r2SCAN gives B2 AuZn(211) surface (space group No. 221) a surface energy per unit area of 0.93 J/m2.
r2SCAN gives a (100) slab of triclinic Nd4PdO7 (neodymium palladium oxide) (space group No. 2) a surface energy per unit area of 0.89 J/m2.
r2SCAN+rVV10 predicts that rock-salt sodium bromide(100) surface has a surface energy per unit area of 0.24 J/m2. When NaBr (Fm-3m) is measured, the surface energy is 0.178 J/m² ((001) face, extrapolated to 0 K, cleavage or contact angle).
r2SCAN predicts that orthorhombic FO7Sb3(310) surface (space group No. 65) has a surface energy per unit area of 0.85 J/m2.
PBEsol gives a (30-31) slab of hexagonal BaNbS3 (barium niobium sulfide) (space group No. 194) a surface energy per unit area of 0.42 J/m2.
r2SCAN gives monoclinic N3O2Zr8(100) surface (space group No. 12) a surface energy per unit area of 1.50 J/m2.
PBEsol predicts that delta-Al3FeSi2(001) surface (space group No. 60) (no spin) has a surface energy per unit area of 1.48 J/m2.
r2SCAN+rVV10 predicts that a (010) slab of orthorhombic CsLaCdTe3 (cesium lanthanum cadmium telluride) (space group No. 63) has a surface energy per unit area of 0.27 J/m2.
r2SCAN gives monoclinic Al31P16Sb16Y(210) surface (space group No. 5) a surface energy per unit area of 0.78 J/m2.
r2SCAN predicts that a (100) slab of yttrium gallium garnet (Y3Ga5O12) (remark: may be polar) has a surface energy per unit area of 2.07 J/m2.
r2SCAN gives a (110) slab of cubic Mo3Al2N (molybdenum aluminum nitride) (space group No. 213) a surface energy per unit area of 2.02 J/m2.
r2SCAN gives tetragonal intermetallic Sc3Mg3Pt2(001) surface (space group No. 123) a surface energy per unit area of 0.81 J/m2.